Simulation summary

Within DFT (r2SCAN), TaCu2Zn [P4/mmm] is found to have a unscreened plasma energy of free electrons of 7.08 eV, a least unscreened plasma energy over polarisations of 5.93 eV, a lowest plasmon of 16.40 eV, a plasmonic quality −ε1/ε2 at 633 nm of 0.89, a sunlight absorbed by an opaque piece of 33 % and a daylight through a 10 nm film of 50 %. Ba6O5F [C2/m] was studied in DFT (r2SCAN), where its unscreened plasma energy of free electrons equals 2.89 eV, its least unscreened plasma energy over polarisations equals 2.83 eV, its lowest plasmon equals 1.55 eV, its width of clear window above plasmon equals 3.05 eV, its sunlight absorbed by an opaque piece equals 65 % and its daylight through a 10 nm film equals 98 %. ScIrPtAl [F-43m] was studied in DFT (r2SCAN), where its unscreened plasma energy of free electrons equals 5.84 eV, its lowest plasmon equals 17.62 eV, its plasmonic quality −ε1/ε2 at 633 nm equals 0.37, its sunlight absorbed by an opaque piece equals 42 %, its daylight through a 10 nm film equals 43 % and its mean interband ε2 from 800 to 2500 nm equals 26. La2Ni4AlSn3 [P-4m2] was studied in DFT (r2SCAN), where its unscreened plasma energy of free electrons equals 4.00 eV, its least unscreened plasma energy over polarisations equals 3.13 eV, its lowest plasmon equals 13.68 eV, its plasmonic quality −ε1/ε2 at 633 nm equals 0.06, its sunlight absorbed by an opaque piece equals 44 % and its daylight through a 10 nm film equals 37 %. Ba4AgP [P4/mmm] was studied in DFT (r2SCAN), where its unscreened plasma energy of free electrons equals 2.13 eV, its least unscreened plasma energy over polarisations equals 1.66 eV, its lowest plasmon equals 8.33 eV, its sunlight absorbed by an opaque piece equals 60 %, its daylight through a 10 nm film equals 60 % and its width of hyperbolic range equals 0.00 eV. PdIn6Sn2 [Amm2] was studied in DFT (r2SCAN), where its unscreened plasma energy of free electrons equals 5.67 eV, its least unscreened plasma energy over polarisations equals 4.91 eV, its lowest plasmon equals 12.09 eV, its plasmonic quality −ε1/ε2 at 633 nm equals 1.3, its sunlight absorbed by an opaque piece equals 19 % and its daylight through a 10 nm film equals 14 %. Sc3Pd12Sb [P4/mmm] was studied in DFT (r2SCAN), where its unscreened plasma energy of free electrons equals 3.18 eV, its least unscreened plasma energy over polarisations equals 2.68 eV, its lowest plasmon equals 9.34 eV, its sunlight absorbed by an opaque piece equals 43 %, its daylight through a 10 nm film equals 14 % and its width of hyperbolic range equals 0.00 eV. Within DFT (r2SCAN), V12CoSi3 [Pmmm] is found to have a unscreened plasma energy of free electrons of 2.35 eV, a least unscreened plasma energy over polarisations of 2.16 eV, a lowest plasmon of 20.10 eV, a plasmonic quality −ε1/ε2 at 633 nm of 0.20, a sunlight absorbed by an opaque piece of 35 % and a daylight through a 10 nm film of 15 %. Within DFT (r2SCAN), Ca2ZrIr4Ge3 [P-4m2] is found to have a unscreened plasma energy of free electrons of 3.00 eV, a least unscreened plasma energy over polarisations of 2.08 eV, a lowest plasmon of 15.76 eV, a sunlight absorbed by an opaque piece of 51 %, a daylight through a 10 nm film of 32 % and a width of hyperbolic range of 0.00 eV. Within DFT (r2SCAN), Mn3Fe5 [Cmmm] is found to have a unscreened plasma energy of free electrons of 3.68 eV, a least unscreened plasma energy over polarisations of 3.27 eV, a lowest plasmon of 15.53 eV, a plasmonic quality −ε1/ε2 at 633 nm of 0.07, a sunlight absorbed by an opaque piece of 38 % and a daylight through a 10 nm film of 19 %. Within DFT (r2SCAN), CaMg3Ni [Cmmm] is found to have a unscreened plasma energy of free electrons of 4.89 eV, a least unscreened plasma energy over polarisations of 4.48 eV, a lowest plasmon of 10.28 eV, a plasmonic quality −ε1/ε2 at 633 nm of 0.77, a sunlight absorbed by an opaque piece of 29 % and a daylight through a 10 nm film of 29 %. Within DFT (r2SCAN), HfZr2C3 [P-3m1] is found to have a unscreened plasma energy of free electrons of 3.39 eV, a lowest plasmon of 16.25 eV, a sunlight absorbed by an opaque piece of 52 %, a daylight through a 10 nm film of 32 %, a width of hyperbolic range of 0.00 eV and a mean interband ε2 from 800 to 2500 nm of 25.